At the LAK on r2SCAN geometries level, wurtzite CdSe (P63mc) with Br on 6.25% of the Se sites (1.1×10²¹ cm⁻³) (periodic array of neutral dopants, at the undoped r2SCAN+rVV10 lattice, no spin-orbit coupling) (remark: not checked against measurements) shows a dopant scattering strength for electrons 0.98 eV from the band edge at scattering vector 0.45 Å⁻¹, as rms matrix element times cell volume of 52 eV Å³.
According to r2SCAN on r2SCAN+rVV10 geometries, S-site-doped 2H-MoS2 (P63/mmc) with an atomic ratio Te/(S + Te) of 2.08% (7.7×10²⁰ cm⁻³) (bulk layered structure, periodically repeated neutral impurities, r2SCAN+rVV10 lattice of the pure host, spin-orbit coupling not included) (remark: not checked against measurements) has a dopant scattering strength for electrons 0.00 eV from the band edge at scattering vector 1.32 Å⁻¹, as rms matrix element times cell volume of 53 eV Å³.
According to TASK on r2SCAN geometries, O-doped cubic BN (F-43m) with 6.25% of the N sites substituted (5.3×10²¹ cm⁻³) (periodic charge-neutral doping, pristine r2SCAN lattice constants, SOC not included) (remark: not checked against measurements) has a dopant scattering strength for electrons 0.00 eV from the band edge at scattering vector 1.74 Å⁻¹, as rms matrix element times cell volume of 83 eV Å³.
According to r2SCAN, crystalline InGaZnO4 (R3m) containing 7.7×10²⁰ cm⁻³ of substitutional Y on 6.25% of the In positions (crystal with separate Ga and Zn layers, neutral dopants in a periodic supercell, undoped r2SCAN lattice parameters, without SOC) (remark: not checked against measurements) has a dopant scattering strength for electrons 1.09 eV from the band edge at scattering vector 0.60 Å⁻¹, as rms matrix element times cell volume of 38 eV Å³.
At the HSE06 on r2SCAN geometries level, InP (F-43m) with Y on 3.12% of the In sites (6.1×10²⁰ cm⁻³) (periodic array of neutral dopants, at the undoped r2SCAN+rVV10 lattice, no spin-orbit coupling) (remark: not checked against measurements) shows a dopant scattering strength for electrons 0.90 eV from the band edge at scattering vector 0.93 Å⁻¹, as rms matrix element times cell volume of 88 eV Å³.
At the TASK on r2SCAN geometries level, InAs (F-43m) with B on 1.56% of the In sites (2.8×10²⁰ cm⁻³) (periodic array of neutral dopants, at the undoped r2SCAN+rVV10 lattice, no spin-orbit coupling) (remark: not checked against measurements) shows a dopant scattering strength for electrons 1.25 eV from the band edge at scattering vector 0.45 Å⁻¹, as rms matrix element times cell volume of 230 eV Å³.
At the HSE06 on r2SCAN geometries level, In2O3 (cubic, Ia-3) with a substitutional I content of 9.5×10²⁰/cm³ (2.08% of O lattice sites) (periodic charge-neutral doping, pristine r2SCAN lattice constants, SOC not included) (remark: not checked against measurements) shows a dopant scattering strength for electrons 1.21 eV from the band edge at scattering vector 0.62 Å⁻¹, as rms matrix element times cell volume of 35 eV Å³.
According to LAK on r2SCAN geometries, crystalline InGaZnO4 (R3m) containing 4.9×10²⁰ cm⁻³ of substitutional Ge on 4% of the Zn positions (crystal with separate Ga and Zn layers, neutral dopants in a periodic supercell, undoped r2SCAN lattice parameters, without SOC) (remark: not checked against measurements) has a dopant scattering strength for electrons 0.80 eV from the band edge at scattering vector 0.50 Å⁻¹, as rms matrix element times cell volume of 110 eV Å³.